Calculated properties

- H loss from cyclo[CH2CH2CH2CH2CH2]* to the surface, giving cyclo[CH2CH2CH2CH2CH]* + H*, on Ir(100): harmonic transition-state theory on rev-vdW-DF2 (remark: this method missed its lab check on barriers) log10 of the forward rate constant in s⁻¹ at 200 °C 9.4, log10 of the forward rate constant in s⁻¹ at 300 °C 10.0, log10 of the forward rate constant in s⁻¹ at 400 °C 10.5, 300 °C reverse rate constant per site at unit coverages, log10(k/s⁻¹) 6.0, log10 γ at 300 °C, γ = reaction probability per gas-surface collision -0.3
- cyclo[CH2CH2CH2CHCH](ads) → cyclo[CH2CH2CHCHCH](ads) + H(ads) over Al-terminated NiAl (100): harmonic transition-state theory on rev-vdW-DF2 (remark: this method missed its lab check on barriers) log10 of the forward rate constant in s⁻¹ at 200 °C 5.1, log10 of the forward rate constant in s⁻¹ at 300 °C 6.5, log10 of the forward rate constant in s⁻¹ at 400 °C 7.5, 300 °C reverse rate constant per site at unit coverages, log10(k/s⁻¹) 2.9, log10 γ at 300 °C, γ = reaction probability per gas-surface collision 0.0
- scission of surface-bound Al(CH3)Cl into surface-bound AlCl and CH3 on the Al/Ru termination of RuAl(110): harmonic transition-state theory on RPBE//rev-vdW-DF2 log10 of the forward rate constant in s⁻¹ at 200 °C 9.6, log10 of the forward rate constant in s⁻¹ at 300 °C 9.9, log10 of the forward rate constant in s⁻¹ at 400 °C 10.2, 300 °C reverse rate constant per site at unit coverages, log10(k/s⁻¹) 10.8
- the reaction CHCHCCCHCHCC* → CCHCCCHCHCC* + H* on Rh(100): harmonic transition-state theory on rev-vdW-DF2 (remark: this method missed its lab check on barriers) log10 of the forward rate constant in s⁻¹ at 200 °C 6.9, log10 of the forward rate constant in s⁻¹ at 300 °C 8.1, log10 of the forward rate constant in s⁻¹ at 400 °C 8.9, 300 °C reverse rate constant per site at unit coverages, log10(k/s⁻¹) 7.4